Computed values

Calculations on ZrHfO4 in R-3m, no. 166 with DFT (PBE) yield a unit-cell parameter a of 3.605 Å, a c-axis lattice parameter of 17.66 Å, a volumetric mass density of 8.361 g/cm^3 and a mean nearest-neighbour (NN) spacing of 2.206 Å. With DFT (PBEsol), we obtain for Ni2GeSi in Pmn21, no. 31 a unit-cell parameter a of 3.372 Å, a b of 5.251 Å, a c-axis lattice parameter of 5.634 Å, a volumetric mass density of 7.262 g/cm^3, a mean nearest-neighbour (NN) spacing of 2.295 Å and a shortest Ge–neighbor distance in the first coordination shell of 2.334 Å. Calculations on Fe22Ti2SmEr in Cm, no. 8 with DFT (PBE) yield a unit-cell parameter a of 11.99 Å, a b of 4.708 Å, a c-axis lattice parameter of 11.99 Å and a lattice parameter β (conventional cell) of 90.40 deg. With DFT (PBEsol), we obtain for SnHfSr2O6 in I4/m, no. 87 (-1.5% equibiaxial strain in (001)) a unit-cell parameter a of 5.613 Å, a c-axis lattice parameter of 8.299 Å, a volumetric mass density of 7.221 g/cm^3, a mean nearest-neighbour (NN) spacing of 2.150 Å, a shortest O–neighbor distance in the first coordination shell of 2.035 Å and a maximum first-shell bond length around oxygen of 2.082 Å.